Computed values

rev-vdW-DF2 gives Ta(NH3)Cl* on the N-terminated ε-TaN(10-11) surface (remark: some starts fell apart, so it may be short-lived) a nearest surface N distance from adsorbate Ta of 2.03 Å, a shortest Ta(adsorbate)–Ta(surface) bond length of 2.84 Å, an internal Ta-Cl bond length of the adsorbate of 2.35 Å, an internal Ta-N bond length of the adsorbate of 2.30 Å and a max. N-H bond length (adsorbate) of 1.03 Å.